LAK on r2SCAN geometries run on amorphous Ga2O3, O atom (bonded to 3 Ga; 2.67 Å from the defect) at an O vacancy holding one H (charge +1; as H on metal; the missing O was bonded to 3 Ga; nearest metals Ga at 1.7 Å, Ga at 1.9 Å, Ga at 2.5 Å, Ga at 3.1 Å and Ga at 3.5 Å) (remark: such values missed their lab check; a learned potential made the glass) finished: ¹⁷O quadrupolar coupling constant C_Q = 4.69 MHz
LAK on r2SCAN geometries run on amorphous mixed oxide of indium, gallium and zinc in the atomic proportions 5:1:6, O atom (bonded to 4 Zn; 3.72 Å from the defect) at interstitial H (charge +1; as a hydroxyl; nearest metals Zn at 2.5 Å, Zn at 2.6 Å, In at 2.7 Å, In at 3.0 Å and Zn at 3.3 Å) (remark: such values missed their lab check; a learned potential made the glass; the sign means little, as η is near 1) finished: ¹⁷O quadrupolar coupling constant C_Q = -1.48 MHz
DFT (r2SCAN) run on amorphous mixed oxide of indium, gallium and zinc in the atomic proportions 1:1:2, O atom (bonded to 1 In, 1 Ga and 2 Zn; 2.74 Å from the defect) at an O vacancy holding one H (charge +1; as H on metal; the missing O was bonded to 2 Ga and 1 Zn; nearest metals Ga at 1.7 Å, Ga at 1.9 Å, Zn at 2.0 Å, In at 3.2 Å and Zn at 3.4 Å) (remark: such values missed their lab check; a learned potential made the glass) finished: ¹⁷O quadrupolar coupling constant C_Q = -2.73 MHz, asymmetry parameter of the nuclear quadrupole interaction = 0.78
DFT (r2SCAN) run on amorphous InGaZnO4 (cooled at 270 K/ps), O atom (bonded to 2 In and 2 Ga; to 1 In and 2 Ga without the defect; 3.60 Å from the defect) at interstitial H (charge -1; as a hydroxyl; nearest metals Zn at 2.6 Å, In at 2.7 Å, In at 2.7 Å, In at 2.7 Å and In at 2.9 Å) (remark: such values missed their lab check; a learned potential made the glass; it may ionize in a larger cell; metals trap two of the electrons, and in HSE06 such forms are almost never as stable as charge +1) finished: ¹⁷O quadrupolar coupling constant C_Q = 3.20 MHz, asymmetry parameter of the nuclear quadrupole interaction = 0.74
DFT (r2SCAN) run on amorphous In-Ga-Zn oxide (In:Ga:Zn = 2:1:1), O atom (neighbours Ga at 1.84 Å (which has 3 O), Ga at 1.85 Å (4 O), In at 2.32 Å (5 O); 2.38 Å from the defect) at an O vacancy holding one H (charge -1; as H on metal; the missing O was bonded to 1 In, 1 Ga and 2 Zn; nearest metals In at 1.8 Å, Zn at 2.0 Å, Zn at 2.3 Å, Ga at 2.7 Å and Ga at 3.5 Å) (remark: such values missed their lab check; a learned potential made the glass; it may ionize in a larger cell; metals trap two of the electrons, and in HSE06 such forms are almost never as stable as charge +1) finished: ¹⁷O quadrupolar coupling constant C_Q = 4.27 MHz, asymmetry parameter of the nuclear quadrupole interaction = 0.45
HSE06 on r2SCAN geometries run on non-crystalline In-Zn oxide of metal composition In:Zn = 1:3, O atom (bonded to 1 In and 3 Zn; 2.78 Å from the defect) at interstitial H (charge -1; as H on metal; nearest metals Zn at 1.6 Å, Zn at 1.7 Å, In at 2.7 Å, Zn at 2.7 Å and In at 2.8 Å) (remark: such values missed their lab check; a learned potential made the glass; usually not the lowest form at this charge) finished: ¹⁷O quadrupolar coupling constant C_Q = -3.48 MHz
HSE06 on r2SCAN geometries run on amorphous mixed oxide of indium, gallium and zinc in the atomic proportions 1:3:2, O atom (bonded to 1 In and 2 Ga at 1.79 to 2.04 Å), defect-free, melt-quenched sample 5 (remark: such values missed their lab check; a learned potential made the glass) finished: ¹⁷O quadrupolar coupling constant C_Q = 4.64 MHz
HSE06 on r2SCAN geometries run on non-crystalline In-Ga oxide of metal composition In:Ga = 1:1, O atom (bonded to 2 In and 2 Ga at 1.94 to 2.28 Å), defect-free, melt-quenched sample 3 (remark: such values missed their lab check; a learned potential made the glass; the sign means little, as η is near 1) finished: ¹⁷O quadrupolar coupling constant C_Q = -1.08 MHz
r2SCAN with semicore states run on amorphous In-Zn oxide (In:Zn = 1:1), O atom (bonded to 1 In and 3 Zn at 1.88 to 2.34 Å), defect-free, quenched sample 2 (remark: such values missed their lab check; a learned potential made the glass) finished: ¹⁷O quadrupolar coupling constant C_Q = -1.65 MHz
HSE06 on r2SCAN geometries run on amorphous mixed oxide of indium, gallium and zinc in the atomic proportions 4:2:3, O atom (bonded to 2 In, 1 Ga and 1 Zn; 3.44 Å from the defect) at an O vacancy holding one H (charge +1; as H on metal; the missing O was bonded to 1 In, 1 Ga and 2 Zn; nearest metals Zn at 1.8 Å, Zn at 2.1 Å, In at 2.5 Å, Ga at 2.9 Å and Zn at 3.4 Å) (remark: such values missed their lab check; a learned potential made the glass) finished: ¹⁷O quadrupolar coupling constant C_Q = -3.13 MHz
r2SCAN with semicore states run on amorphous mixed oxide of indium, gallium and zinc in the atomic proportions 3:1:2, O atom (bonded to 1 In and 2 Zn at 1.90 to 2.16 Å), defect-free, melt-quenched sample 4 (remark: such values missed their lab check; a learned potential made the glass) finished: ¹⁷O quadrupolar coupling constant C_Q = 3.06 MHz
LAK on r2SCAN geometries run on amorphous mixed oxide of indium, gallium and zinc in the atomic proportions 1:4:1, O atom (bonded to 1 In and 2 Ga; to 1 In and 3 Ga without the defect; 2.73 Å from the defect) at an O vacancy holding one H (charge +1; as H on metal; the missing O was bonded to 3 Ga; nearest metals Ga at 1.8 Å, Ga at 2.3 Å, Ga at 2.8 Å, Ga at 3.0 Å and Ga at 3.1 Å) (remark: such values missed their lab check; a learned potential made the glass) finished: ¹⁷O quadrupolar coupling constant C_Q = 2.49 MHz